Computed values

Within r²SCAN on HSE06 geometries, Si on C's site next to vanadium (V, which isn't a vacancy) on Si's site in 4H-SiC (P63mc) (4H polytype, charge +2, spin 1/2, on the hexagonal site of C and the hexagonal site of Si, about Cs symmetry, nucleus: V with 4 C at 2.14 to 2.39 Å and 6 Si at 2.17 to 2.64 Å, part of the defect and with the most spin) (remark: transition-metal guests' couplings missed their lab check; the orbital term is left out, and may be large) is found to have an isotropic hyperfine constant a_iso of vanadium-51 of 5.07 MHz and a b(⁵¹V) (A∥ = a + 2b) of -55.4 MHz.